Simulation summary

[r²SCAN+rVV10] Cl6Cu2Re (P-31c): largest atomic moment = 1.71 μB, magnetisation = 0.00 T, lead of parallel spins over the best other order = -30 meV per magnetic atom
[r2SCAN meta-GGA] Cr3Mo3N5 (Cm): largest atomic moment = 2.31 μB, magnetisation = 0.00 T, size of the spin polarisation at Fermi level = 0.00 %, lead of parallel spins over the best other order = -187.3 meV per magnetic atom
[r²SCAN+rVV10] Co2MoNbS6 (P6_3/mmc): largest atomic moment = 1.52 μB, magnetisation = 0.00 T, size of the spin polarisation at Fermi level = 0.00 %, lead of parallel spins over the best other order = -90 meV per magnetic atom
[r²SCAN+U] AgF14Fe4 (C2/c): largest atomic moment = 4.08 μB, magnetisation = 0.00 T, lead of parallel spins over the best other order = -128 meV per magnetic atom
[r2SCAN meta-GGA] FeCoAl4 (F222): largest atomic moment = 1.42 μB, magnetisation = 0.15 T, size of the spin polarisation at Fermi level = 100 %, lead of parallel spins over the best other order = 15 meV per magnetic atom
[r2SCAN meta-GGA] In2MgN4Sr2 (P2_1/c): largest atomic moment = 0.24 μB, magnetisation = 0.00 T, lead of parallel spins over the best other order = -38 meV per magnetic atom
[r²SCAN+U] lithium nickel oxide (P2_1/c): largest atomic moment = 0.99 μB, magnetisation = 0.00 T, lead of parallel spins over the best other order = -3 meV per magnetic atom
[r2SCAN meta-GGA] MoOS3Sr2 (P1) (remark: the magnetic order is undecided): largest atomic moment = 0.38 μB, magnetisation = 0.01 T, size of the spin polarisation at Fermi level = 53 %, lead of parallel spins over the best other order = 0.0 meV per magnetic atom
[r2SCAN meta-GGA] Mn3Ni24Si5 (Pm-3m): largest atomic moment = 3.51 μB, magnetisation = 0.67 T, size of the spin polarisation at Fermi level = 36 %, lead of parallel spins over the best other order = 152 meV per magnetic atom
[r²SCAN+U] AcCoO3 (Pm-3m): largest atomic moment = 2.03 μB, magnetisation = 0.39 T, size of the spin polarisation at Fermi level = 100 %, lead of parallel spins over the best other order = 46 meV per magnetic atom
[r2SCAN meta-GGA] SrLa (Pbcm) (remark: the magnetic order is undecided): largest atomic moment = 0.11 μB, magnetisation = 0.01 T, size of the spin polarisation at Fermi level = 7 %
[r²SCAN+U] BiCoO6SbSr (P2_1): largest atomic moment = 2.61 μB, magnetisation = 0.00 T, lead of parallel spins over the best other order = -8 meV per magnetic atom